Simulation summary

Ti2Ag [I4/mmm], -2% uniaxial strain along [100]
functional: HSE
volume per atom: 17.0 Å3/atom

Ag3Al [Cmmm], on the lattice of Zn3Al
functional: PET-MAD-S 1.6 (machine-learned potential)
remark: without LO-TO splitting
highest phonon wavenumber at q = 0 (without LO–TO splitting): 279 cm-1

AlGaMgSe2Te2 [P1]
functional: r²SCAN
formation energy per atom: -0.84 eV atom⁻¹

As2In4NP [R3m]
functional: r²SCAN
volume per atom: 24.4 Å3/atom

AuAs [Imma]
functional: GGA-PBEsol
volume per atom: 19.7 Å3/atom

C2NbSi [R3m]
functional: r²SCAN
formation energy per atom: 0.02 eV atom⁻¹

Ag2F6KRh [R-3], on the lattice of RbAg2RhF6
functional: GGA-PBEsol
computed Eg: 1.33 eV

LuNi2Si2 [I4/mmm], +2% uniaxial strain along [100]
functional: HSE03+SOC
computed Eg: 0.00 eV

B2CoFe [Imm2], on the lattice of FeRuB2
functional: GGA-PBEsol
minimum optical phonon frequency ω_min at the Γ point (imaginary modes negative): 199.0 cm-1

CsK2AsO4 [I-42m], at 10 GPa
functional: r²SCAN
total (electronic + ionic) dielectric constant: 7.8

AuCu I, -2.4% uniaxial strain along [001], other dimensions held
functional: r²SCAN
minimum optical phonon frequency ω_min at the Γ point (imaginary modes negative): 150.2 cm-1

ordered Mg0.25Cd0.75Te [Pmm2]
functional: CAM-B3LYP
computed smallest direct gap: 4.338 eV